intermediate of the gas-phase ligand exchange MoF6 + Al(N(CH3)2)3 → Mo(N(CH3)2)F5 + Al(N(CH3)2)2F, spin singlet, original and newly formed bonds coexisting / PBE0-D3(BJ)//ωB97X-D3(BJ) (remark: not checked against measurements) / enthalpy at 298 K with respect to the infinitely separated reactants -137.4 kJ mol⁻¹
prereaction adduct in the vapor-phase silylation RhCl(PF3)2 + SiH4 → Rh(SiH3)(PF3)2 + HCl, singlet state / ωB97M-V//ωB97X-D3(BJ) (remark: not checked against measurements) / enthalpy at 298 K with respect to the infinitely separated reactants -77.7 kJ mol⁻¹